First-principles data

Nb3WO8 in Cmmm by CHGNet 0.3.0 (machine-learned potential) (remark: doubtful: it relaxed to a cell whose proportions differ from the given one's by over 8%) -> polycrystalline shear modulus in the Voigt-Reuss-Hill approximation 28.95 GPa, Hill-averaged Young's modulus 82.38 GPa, Poisson's ratio from the Hill-averaged bulk and shear moduli 0.423, polycrystalline longitudinal elastic wave velocity vl 5.754 km s⁻¹, S-wave velocity of the polycrystalline material 2.102 km s⁻¹, Debye characteristic temperature from elastic data 306.4 K
SnTiCa2O6 in Pmm2, No. 25 by MACE-MPA-0 (machine-learned potential) (remark: doubtful: the cell is unstable against strain in DFT) -> polycrystalline shear modulus in the Voigt-Reuss-Hill approximation 35.03 GPa, Hill-averaged Young's modulus 94.29 GPa, Poisson's ratio from the Hill-averaged bulk and shear moduli 0.346, polycrystalline longitudinal elastic wave velocity vl 5.846 km s⁻¹, S-wave velocity of the polycrystalline material 2.837 km s⁻¹, Debye characteristic temperature from elastic data 402.9 K
Al6Co5Pd in C2/m, No. 12 by MACE-MPA-0 (machine-learned potential) -> polycrystalline shear modulus in the Voigt-Reuss-Hill approximation 94.82 GPa, Hill-averaged Young's modulus 242.3 GPa
ordered GaP0.2As0.8 in I-4, No. 82 by GFN1-xTB (tight binding) -> polycrystalline shear modulus in the Voigt-Reuss-Hill approximation 30.31 GPa, Hill-averaged Young's modulus 77.57 GPa, single-crystal elastic constant C11 93.41 GPa, single-crystal elastic constant C12 38.42 GPa, single-crystal elastic constant C13 44.37 GPa, single-crystal elastic constant C33 86.76 GPa
ordered CuS0.625Se0.375 in P3m1, No. 156 by PET-OMat-S (machine-learned potential) -> polycrystalline shear modulus in the Voigt-Reuss-Hill approximation 11.99 GPa, Hill-averaged Young's modulus 34.23 GPa, single-crystal elastic constant C11 91.83 GPa, single-crystal elastic constant C12 72.59 GPa, single-crystal elastic constant C13 68.38 GPa, single-crystal elastic constant C33 111.3 GPa
MoTaN2 in P3m1, No. 156 by PET-OMat-S (machine-learned potential) -> polycrystalline shear modulus in the Voigt-Reuss-Hill approximation 42.08 GPa, Hill-averaged Young's modulus 119.3 GPa, single-crystal elastic constant C11 269.0 GPa, single-crystal elastic constant C12 189.6 GPa, single-crystal elastic constant C13 209.6 GPa, single-crystal elastic constant C33 522.2 GPa
Na3Cl2Br in Immm, No. 71 by PET-OMat-S+D3(BJ) (machine-learned potential) -> polycrystalline shear modulus in the Voigt-Reuss-Hill approximation 16.06 GPa, Hill-averaged Young's modulus 40.07 GPa
monoclinic ZrO2 in P2_1/c, No. 14 by LDA -> polycrystalline shear modulus in the Voigt-Reuss-Hill approximation 93.58 GPa, Hill-averaged Young's modulus 236.2 GPa, Poisson's ratio from the Hill-averaged bulk and shear moduli 0.262, polycrystalline longitudinal elastic wave velocity vl 6.957 km s⁻¹, S-wave velocity of the polycrystalline material 3.952 km s⁻¹ [measured: shear modulus 96 GPa (monoclinic, polycrystal, 298 K), Young's modulus 241 GPa (monoclinic), Poisson's ratio 0.3 (monoclinic, ceramic); ZrO2 (phase not stated): longitudinal speed of sound 7020 m/s (ceramic, sample density 5.70 g/cm3), transverse speed of sound 3660 m/s (ceramic, sample density 5.70 g/cm3)]
Bi4Se3 in R-3m, No. 166 by PET-OMAD-S (machine-learned potential) -> polycrystalline shear modulus in the Voigt-Reuss-Hill approximation 16.77 GPa, Hill-averaged Young's modulus 44.20 GPa, single-crystal elastic constant C11 66.20 GPa, single-crystal elastic constant C12 29.45 GPa, single-crystal elastic constant C13 32.46 GPa, single-crystal elastic constant C33 47.32 GPa
Pb2Mo in P6_222, No. 180 by PET-OMat-S (machine-learned potential) -> polycrystalline shear modulus in the Voigt-Reuss-Hill approximation 33.82 GPa, Hill-averaged Young's modulus 90.41 GPa, single-crystal elastic constant C11 118.5 GPa, single-crystal elastic constant C12 58.83 GPa, single-crystal elastic constant C13 83.35 GPa, single-crystal elastic constant C33 178.3 GPa
ordered Cd0.5Zn0.5O in P3m1, No. 156 by SevenNet-l3i5 (machine-learned potential) -> polycrystalline shear modulus in the Voigt-Reuss-Hill approximation 25.78 GPa, Hill-averaged Young's modulus 71.73 GPa, single-crystal elastic constant C11 138.3 GPa, single-crystal elastic constant C12 87.49 GPa, single-crystal elastic constant C13 90.72 GPa, single-crystal elastic constant C33 184.6 GPa
SnCuIn2 in P4/mmm, No. 123 by PET-OMat-S (machine-learned potential) -> polycrystalline shear modulus in the Voigt-Reuss-Hill approximation 8.92 GPa, Hill-averaged Young's modulus 25.26 GPa, single-crystal elastic constant C11 72.74 GPa, single-crystal elastic constant C12 31.01 GPa, single-crystal elastic constant C13 45.23 GPa, single-crystal elastic constant C33 66.16 GPa